Simulation summary

| crystal | symmetry | theory | ΔHf [eV atom⁻¹] |
|---|---|---|---|
| Cr3VCN | Imm2 | GGA-PBEsol | -0.37 |